DFT results

* Cu₆SnWSe₈ (space group I-4m2, No. 119), Cd_Cu, on 1 of 12 sublattice sites: DFT-HSE06 computed widest gap near the Fermi level 0.859 eV, computed gap between filled and empty levels 0.000 eV
* TiRh2Sn (space group I4/mmm): r2SCAN+SOC (remark: doubtful: the average over energy may be far from the value at the Fermi level itself, and can even change the other way) density of states within about 0.4 eV of the Fermi level 0.537 states/eV per atom
* HgZn₂SeTe₂ (space group P3m1, No. 156), Al_Zn (site 2 of 4), on 1 of 12 sublattice sites: DFT-r2SCAN lattice constant a 4.360 Å, lattice constant c 21.25 Å, mean distance from the doped site to its 4 nearest neighbours 2.669 Å, change in volume per atom 1.415 %
* Ti₃WNi₂ (space group P4/mmm, No. 123): PET-OMat-S (machine-learned potential) elastic constant C44 52.63 GPa, Poisson's ratio (Hill average) 0.354, longitudinal speed of sound in a polycrystal 5.144 km/s, transverse speed of sound in a polycrystal 2.447 km/s, elastic Debye temperature 336.3 K
* Ru₄Si₃Ge₃ (space group C222, No. 21): PET-MAD-S 1.6 (machine-learned potential) highest zone-centre vibration of the computed cell 423.7 cm⁻¹, energy of mixing from Ru2Ge3 and Ru2Si3 in the P-4c2 structure 27.08 meV/atom
* NiAs-type cobalt monoantimonide, Ga_Sb, on 1 of 16 sublattice sites: PBEsol+DMFT largest lasting moment of a d shell in the paramagnet 0.152 μB, largest instantaneous moment of a d shell 1.372 μB
* Sc₂Zn₃In₃ (space group Pmmm, No. 47), Nb_Sc, with 12.5% niobium: HSEsol density of states within about 0.4 eV of the Fermi level 0.326 states/eV per atom
* metallic rhodium, slab model of the (001) surface, thickness ~9 Å, Pt replacing the outermost Rh atoms: DFT (LDA) work function 5.94 eV
* ZrWMoS6, neutral S vacancy (next to 2 Mo and 1 W) in a sheet, 27-atom cell, from the pure elements: mBEEF (remark: doubtful: it includes the strain energy of another functional's geometry) formation energy 2.89 eV
* Mg₂Ga₂S₅ (space group P-3m1, No. 164), isolated sheet, thickness 1 layer: HISS electron affinity 3.39 eV
* SrMgInAl₂ (space group Imm2, No. 44), Ca_Sr, on 1 of 9 sublattice sites: DFT-r2SCAN lattice constant a 4.490 Å, lattice constant b 4.554 Å, lattice constant c 12.09 Å, mean distance from the doped site to its 16 nearest neighbours 3.610 Å, change in volume per atom -0.602 %
* double perovskite Ca₂OsInO₆, Al_In, on 1 of 4 sublattice sites: DFT-PBEsol (remark: not the ground state) largest spin moment on one atom 1.493 μB